Computed values

Crystal & Space group & Case & Theory & Remark & Result \\
\hline
HfSiO$_4$ & F-43m, cubic & neutral Si vacancy, 24-atom supercell, elemental reference states & r2SCAN+D3(BJ) & doubtful: it includes the strain energy of another functional's geometry & ΔE$_f$ 17.91 eV \\
Ge2SeS3 & P1 & - & DFT (PBEsol) & - & E$_f$ -0.32 eV/atom \\
LaCsS$_2$ & R-3m, rhombohedral & Sb-on-S substitution, 1 out of 14 & LAK & - & total spin moment per cell 1 Bohr magnetons; largest atomic spin magnetic moment 0.282 Bohr magnetons \\
Zn$_2$CdMgO$_4$ & Amm2, orthorhombic & - & DFT-LDA & - & volume 13.1 Å^3/atom \\